First-principles data

We ran r2SCAN meta-GGA on Gd1 Ni2 Si2 in I4/mmm and found that its elastic modulus c11 is 246 GPa, its elastic modulus c12 is 71.2 GPa, its elastic modulus c13 is 106 GPa, its elastic modulus c33 is 219 GPa, its elastic modulus c44 is 91.7 GPa and its elastic modulus c66 is 59.2 GPa. We ran r2SCAN meta-GGA on N2 P1 S3 Sc6 in C2/m and found that its elastic modulus c44 is 112 GPa, its elastic modulus c55 is 86.0 GPa, its elastic modulus c66 is 83.2 GPa, its elastic modulus c15 is 12.7 GPa, its elastic modulus c25 is -6.2 GPa and its elastic modulus c35 is -1.8 GPa. When VWB2 in Pmc21 is calculated with r2SCAN meta-GGA, the elastic modulus c11 is 626 GPa, the elastic modulus c12 is 161 GPa, the elastic modulus c13 is 196 GPa, the elastic modulus c22 is 615 GPa, the elastic modulus c23 is 211 GPa and the elastic modulus c33 is 563 GPa. We ran r2SCAN meta-GGA on Mg1 Pt5 in Cmmm and found that its elastic modulus c44 is 114 GPa, its elastic modulus c55 is 116 GPa and its elastic modulus c66 is 91.8 GPa.